First-principles data

tetragonal LiZnVS4 (space group I-4) / r2SCAN+rVV10 / formation energy -0.95 eV atom⁻¹
orthorhombic Ca2(PO4)Br (space group Pbcm) / r2SCAN / formation energy -3.02 eV atom⁻¹
tetragonal MgCu4Al8 (space group I4/mmm) / r2SCAN / formation energy -0.15 eV atom⁻¹
TiAuSn (space group F-43m) / r2SCAN+rVV10 / formation energy -0.27 eV atom⁻¹
hexagonal MgCo6P4 (space group P-6m2) / r2SCAN / formation energy -0.54 eV atom⁻¹
SrMg2Bi2 (space group P-3m1) / r2SCAN+rVV10 / formation energy -0.75 eV atom⁻¹
rhombohedral KAuH2 (space group R-3m) / r2SCAN / formation energy -0.28 eV atom⁻¹
monoclinic Sr2Ir2Al (space group C2/c) / PBE / formation energy -0.47 eV atom⁻¹
orthorhombic LaBi3O4I4 (space group Amm2) / vdW-DF3-opt2 / formation energy -1.53 eV atom⁻¹
tetragonal LaNiP (space group I4_1md) / r2SCAN / formation energy -1.27 eV atom⁻¹
tetragonal UPt2 (space group I4/mmm) / r2SCAN / formation energy -0.96 eV atom⁻¹
monoclinic K2PtF4 (space group C2/m) / r2SCAN+rVV10 / formation energy -2.33 eV atom⁻¹
hexagonal SrMo2N3 (space group P-6m2) / r2SCAN+rVV10 / formation energy -0.63 eV atom⁻¹
monoclinic Ni9Zn2B8 (space group C2/m) / r2SCAN / formation energy -0.24 eV atom⁻¹
tetragonal TlCo2S2 (space group I4/mmm), no spin / r2SCAN / formation energy -0.28 eV atom⁻¹
CsSbSe2 (space group P21/c) / r2SCAN+rVV10 / formation energy -0.85 eV atom⁻¹
ZnIn2Te2O10 (space group P-421m) / HSE06+D3 / formation energy -1.33 eV atom⁻¹
tetragonal Pt8Si3 (space group I4/mcm) / r2SCAN / formation energy -0.55 eV atom⁻¹
Nd4CdS5F4 (space group P4/nmm) / r2SCAN / formation energy -2.97 eV atom⁻¹
Cs3ScBr6 (space group P21/c) / r2SCAN+rVV10 / formation energy -2.04 eV atom⁻¹
Ba6TeO6(O2)3 (space group R-3) / r2SCAN / formation energy -2.15 eV atom⁻¹
monoclinic Zr2Sb2S7 (space group C2/m) / r2SCAN+rVV10 / formation energy -1.07 eV atom⁻¹
monoclinic Ga2AlI5 (space group P2_1/c) / r2SCAN / formation energy -0.53 eV atom⁻¹
hexagonal PdWS2 (space group P6_3mc) / r2SCAN+rVV10 / formation energy -0.50 eV atom⁻¹
monoclinic Na4Ru(NO2)6·H2O (space group C2/c) / r2SCAN / formation energy -0.87 eV atom⁻¹
L12 UIn3 / r2SCAN / formation energy -0.31 eV atom⁻¹; vs observed: formation enthalpy = -63.7 kJ/mol (AuCu3 type, 298 K, dynamic differential calorimetry)
rhombohedral ordered In0.5Al0.5F3 (space group R-3) / r2SCAN / formation energy -3.34 eV atom⁻¹
La5Ni2Rh3 (space group Immm) / r2SCAN+rVV10 / formation energy -0.54 eV atom⁻¹
C14 ScOs2 / r2SCAN / formation energy -0.42 eV atom⁻¹
cubic Ra3Ir4Sn4 (space group I-43m) / r2SCAN+rVV10 / formation energy -0.42 eV atom⁻¹
orthorhombic CsNaTiO3 (space group Cmcm) / r2SCAN / formation energy -2.64 eV atom⁻¹
monoclinic Zr2Ti5N8 (space group C2/m) / r2SCAN / formation energy -1.83 eV atom⁻¹